First-principles data

K₂ScSbS₄ (space group No. 10) by r²SCAN → mean electronic relative permittivity 6.557, long-wavelength refractive index (mean over directions) 2.561